At the HSE06 on r2SCAN+rVV10 geometries level, perovskite CaTiO3 with 1 Pb for Ca in 8 formula units (stress-free) (remark: not checked against measurements; the perovskite cell's tilts and polarity may come from its cation order) shows an energy relative to 0.875 perovskite CaTiO3 + 0.125 perovskite PbTiO3 of 54.2 meV per formula unit.